{"formula": "dissociation of adsorbed SiClI2 into adsorbed SiI2 and Cl on the Co/Si-terminated CoSi(100) surface", "xc": "RPBE//rev-vdW-DF2", "remark": "not checked against measurements", "reaction energy for separately adsorbed reactants and products [eV]": -0.06}